Simulation summary

Formula  Case  Functional  Remark  Result
Cu_5 on clean Ti-terminated TiN(111)  energetically preferred 3D or upright adsorption geometry  PBEsol  the slab's magnetism may be an artefact  shortest intracluster Cu–Cu distance 2.36 Å; distance to the nearest surface Ti atom 2.45 Å; cluster charge by Bader (QTAIM) partitioning -2.27 e; μ_spin(cluster), Hirshfeld 0.0 Bohr magnetons; adhesion energy from a single-point free-cluster reference at the supported geometry (positive if bound) 10.46 eV
Cu_4/CH3–Si(111) (one CH3 on each top-layer Si atom)  energetically preferred 3D or upright adsorption geometry  r2SCAN+rVV10  -  shortest intracluster Cu–Cu distance 2.24 Å; distance to the nearest surface H atom 1.91 Å; cluster charge by Bader (QTAIM) partitioning 0.02 e; μ_spin(cluster), Hirshfeld 0.0 Bohr magnetons; adhesion energy from a single-point free-cluster reference at the supported geometry (positive if bound) 1.02 eV
a 3-atom Cu cluster on Ru(0001)  lowest flat-lying form  r2SCAN+rVV10  -  shortest intracluster Cu–Cu distance 2.50 Å; distance to the nearest surface Ru atom 2.51 Å; cluster charge by Bader (QTAIM) partitioning 0.13 e; μ_spin(cluster), Hirshfeld 0.0 Bohr magnetons; adhesion energy from a single-point free-cluster reference at the supported geometry (positive if bound) 7.94 eV
adsorbed Cu cluster of size n = 4 on Mo(110)  most stable of the structures adsorbed flat  r2SCAN+rVV10  -  shortest intracluster Cu–Cu distance 2.53 Å; distance to the nearest surface Mo atom 2.45 Å; cluster charge by Bader (QTAIM) partitioning -0.94 e; μ_spin(cluster), Hirshfeld 0.0 Bohr magnetons; adhesion energy from a single-point free-cluster reference at the supported geometry (positive if bound) 10.36 eV
2-atom Cu cluster on hydroxylated monoclinic HfO2(-111), with 2.3 terminal OH and 2.3 bridging OH per nm²  most stable of the structures adsorbed flat  r2SCAN+rVV10  -  shortest intracluster Cu–Cu distance 2.27 Å; distance to the nearest surface O atom 2.01 Å; cluster charge by Bader (QTAIM) partitioning 0.15 e; μ_spin(cluster), Hirshfeld 0.0 Bohr magnetons; adhesion energy from a single-point free-cluster reference at the supported geometry (positive if bound) 2.79 eV
Cu_4 cluster on α-cristobalite SiO2(101) (4.9 NH2/nm²)  most stable of the structures adsorbed flat  r2SCAN+rVV10  may include a change of the surface itself; the surface is metastable, as it has a lower form; the flat form isn't level  shortest intracluster Cu–Cu distance 2.27 Å; distance to the nearest surface N atom 2.05 Å; cluster charge by Bader (QTAIM) partitioning -0.09 e; μ_spin(cluster), Hirshfeld 0.0 Bohr magnetons; adhesion energy from a single-point free-cluster reference at the supported geometry (positive if bound) 2.64 eV
Cu_5 on clean α-Al2O3(0001)  energetically preferred 3D or upright adsorption geometry  r2SCAN+rVV10  -  shortest intracluster Cu–Cu distance 2.31 Å; distance to the nearest surface O atom 1.94 Å; cluster charge by Bader (QTAIM) partitioning 0.12 e; μ_spin(cluster), Hirshfeld 0.7 Bohr magnetons; adhesion energy from a single-point free-cluster reference at the supported geometry (positive if bound) 4.27 eV